DFT results

r²SCAN predicts that the (10-2) delta′-O3SiSr surface has a surface energy σ of 0.88 J m-2.
r²SCAN gives the (150) Mo5Ta7 surface in Cmmm a surface energy σ of 3.04 J m-2.
r²SCAN gives the (10-1) Nb7P4 surface in C2/m a surface energy σ of 2.00 J m-2.
r²SCAN gives the (210) BFN2Sr2 surface in Pnma a surface energy σ of 0.59 J m-2.
r²SCAN predicts that the (221) GaNbTi2 surface in Cmcm has a surface energy σ of 2.08 J m-2.
r²SCAN gives the (111) surface of BaGe6 in Cmcm a surface energy σ of 0.53 J m-2.
r²SCAN gives the (111) surface of ScNb2Si2 in P4/mbm a surface energy σ of 2.34 J m-2.
r²SCAN gives the (01-12) Mn2Nb2O9Zn2 surface in P-3c1 a surface energy σ of 0.95 J m-2.
r²SCAN predicts that the (42-1) MoO6Y2 surface in C2/c has a surface energy σ of 0.86 J m-2.
r2SCAN+U predicts that the (110) surface of alpha-MnMoO4-type CrVO4 in C2/m has a surface energy σ of 0.66 J m-2.
r²SCAN gives the (110) surface of Sc6Se2S in P21/c a surface energy σ of 1.07 J m-2.
r²SCAN gives the (111) BaCu3Si2 surface in Cmcm a surface energy σ of 0.78 J m-2.
r2SCAN+rVV10 gives the (01-13) CdMg2Se2Te surface in P3m1 a surface energy σ of 0.54 J m-2.
r²SCAN gives the (112) La6Nb4O24Sr5 surface in I4_1/a a surface energy σ of 1.04 J m-2.
r2SCAN+rVV10 predicts that the (110) surface of CsAlTe3 in P21/c has a surface energy σ of 0.17 J m-2.
r²SCAN gives the (201) monoclinic BaBiO3 surface in C2/m a surface energy σ of 0.62 J m-2.
r2SCAN+rVV10 predicts that the (10-10) In3Sc10Te3 surface in P-62m has a surface energy σ of 1.17 J m-2.
r²SCAN predicts that the (10-12) HfN3Zr2 surface in P-3m1 has a surface energy σ of 1.60 J m-2.
r²SCAN predicts that the (320) cation-ordered orthorhombic N2TiZn surface (remark: may be polar) has a surface energy σ of 1.87 J m-2.
r²SCAN gives the (100) F32Hg7NiRb16 surface in Pmmm a surface energy σ of 0.24 J m-2.
r2SCAN+U gives the (001) surface of CuCr2O4 in I41/amd a surface energy σ of 1.32 J m-2.
r²SCAN predicts that the (310) La4Pt4Sr surface in I4/m has a surface energy σ of 0.67 J m-2.
r²SCAN gives the (001) Ca2MoO5 surface in C2 a surface energy σ of 0.63 J m-2.
r²SCAN gives the (211) Ge2Hf2Nb surface in P4/mbm a surface energy σ of 1.96 J m-2.
r²SCAN gives the (210) B2 BePd surface in Pm-3m a surface energy σ of 1.91 J m-2.
r2SCAN+rVV10 predicts that the (210) MgS4Sc2 surface in Fd-3m has a surface energy σ of 0.95 J m-2.
r²SCAN predicts that the (310) Cu3Sb4Sc3 surface in I-43d (remark: may be polar) has a surface energy σ of 0.87 J m-2.
r²SCAN predicts that the (001) CaHf4N5 surface in I4/m has a surface energy σ of 1.36 J m-2.
r2SCAN+D4 predicts that the (010) GeScSe3 surface in Cmc2_1 has a surface energy σ of 0.12 J m-2.
r²SCAN gives the (01-15) AsGaInP surface in R3m (remark: may be polar) a surface energy σ of 0.94 J m-2.
r²SCAN predicts that the (321) As3La4 surface in I-43d has a surface energy σ of 0.95 J m-2.
r²SCAN gives the (100) crednerite CuMnO2 surface a surface energy σ of 0.40 J m-2.